formula & space group & case & observed & functional & computed bandgap [eV] \\
\hline
Y$_4$N$_3$ & R$\bar{3}$m, #166 & (11$\bar{2}$0)-oriented surface, 8.6 Å slab & - & hybrid DFT (HSE06) & 0.0 \\
GaCdNO & Pca2$_1$, #29 & (100)-oriented surface, 11.6 Å slab & - & HISS & 2.4 \\
Co$_2$Sc & P6$_3$/mmc, #194 & (10$\bar{1}$0)-oriented surface, 8.2 Å slab & bulk Co2Sc (MgCu2 type, Fd-3m): band gap = 0 eV (a metal, no gap) & hybrid DFT (HSE06) & 0.0 \\
In$_5$AgMg$_4$ & - & (110) thin film, roughly 9 Å in thickness, outermost In sites occupied by Cd & - & HISS & 0.0 \\